compound & space group & method & remark & net spin moment [μB per atom] \\
\hline
InAlO3 & P63/mmc & HSEsol & - & 0.00 \\
AgHgAsO4 & Fdd2 & r²SCAN+rVV10 & - & 0.00 \\
cubic Laves phase CaNi$_{2}$ & - & r²SCAN & the magnetic order is undecided & 0.13 \\
Sr$_{4}$In$_{2}$O$_{7}$ & P2$_{1}$/c, #14 & r²SCAN & - & 0.00 \\
Y2NiZn & P21/m & r²SCAN+rVV10 & - & 0.00 \\
langasite-type Sr$_{3}$Ga$_{3}$TaSi$_{2}$O$_{14}$ & - & r²SCAN & - & 0.00 \\
Ni$_{13}$Zn$_{3}$ & Im-3m, #229 & r²SCAN & - & 0.46 \\
Ti$_{4}$Cd$_{3}$ & I4/mmm, #139 & GGA-PBEsol & - & 0.00 \\
Heusler Cu$_{2}$ZrAl & Fm-3m, #225 & r²SCAN & - & 0.00 \\
Ni$_{3}$Zn & I4/mmm, #139 & r²SCAN & - & 0.39 \\
SnSi$_{3}$ & P-4m2, #115 & r²SCAN & - & 0.00 \\
TiV$_{2}$O$_{7}$ & Pa-3, #205 & r²SCAN+U & - & 0.00 \\
B2 MgHg & - & r²SCAN & - & 0.00 \\
CuHg2GaS4 & I-4 & HSE & - & 0.00 \\
CuMg$_{2}$InS$_{4}$ & I-42m, #121 & HSEsol & - & 0.00 \\
Ga$_{2}$SbSe$_{4}$ & P4/nnc, #126 & HSE06+D3 & - & 0.00 \\